Calculated properties

Within HSE06, arsenic on the selenium site (next to 3 Cr and 1 Mn) in Mn2Cr3AlSe8 (space group R-3m) (1 out of 16) is found to have a calculated maximum bandgap in the neighbourhood of the Fermi energy of 0.777 eV, a calculated electronic gap between occupied and empty levels of 0.000 eV, a net spin magnetization integrated over the cell of 37 Bohr magnetons and a largest atomic spin magnetic moment of 4.431 Bohr magnetons.

A neutral Si vacancy in SrAuSi (space group P3m1) (54-atom cell) was studied in r²SCAN+D4+SOC, where its density of states within about 0.4 eV of the Fermi energy equals 0.478 states/eV per atom.

Within r2SCAN, the neutral fluorine vacancy (site 3 of 6) in a sheet of ZnBi2F12 (periodic cell with 30 atoms) (remark: doubtful) is found to have an ionization potential (IP) of 8.34 eV.

Within mBEEF, rhodium on the aluminum site (site 2 of 2) in CaAl2O4 (space group P21/m) (1 out of 8) is found to have a calculated maximum bandgap in the neighbourhood of the Fermi energy of 3.421 eV and a calculated electronic gap between occupied and empty levels of 3.421 eV.

Silicon on the aluminum site (site 2 of 7) in Al7P3As4 (space group R3m) (1 out of 21) was studied in HSE06, where its calculated maximum bandgap in the neighbourhood of the Fermi energy equals 1.740 eV and its calculated electronic gap between occupied and empty levels equals 0.000 eV.

A sheet of PH4I (space group P4/nmm) (number of layers: 3) was studied in HSE06+D3, where its thickness d from the bottommost to the topmost atom equals 13.97 Å and its mean interlayer distance equals 4.591 Å.

ordered MgGeSeS0.5Te1.5 (space group Cm) was studied in r2SCAN, where its mean interatomic distance between selenium and its 3 nearest neighbouring atoms equals 2.740 Å and its mean interatomic distance between sulfur and its 3 nearest neighbouring atoms equals 2.533 Å.

Within SOGGA11-X, Cd2SnSe4 (space group I-4) is found to have a calculated energy band gap of 3.33 eV.

Within HISS+SOC, Ca2GeS4 (space group Fddd) is found to have a conduction-band effective mass of 0.59 m_e.

Within HSE06, Li3PrSb2 (space group P-3m1) (remark: doubtful: the run may have ended in a false, metastable or unconverged electronic or spin state) is found to have a density of states within about 0.4 eV of the Fermi energy of 0.457 states/eV per atom, a spin polarization ratio near the Fermi energy of 77.17 % and a largest atomic spin magnetic moment of 2.226 Bohr magnetons.

Within PBEsol, a Sr4SbBr5(100) slab (space group C2/m) (9.2-Å-thick slab) is found to have an electron affinity (EA) of 2.14 eV.

Within rMS-RPBEl, a Fe(111) slab (space group Fm-3m) (7.9-Å-thick slab) (remark: doubtful) is found to have a largest atomic spin magnetic moment of 2.887 Bohr magnetons.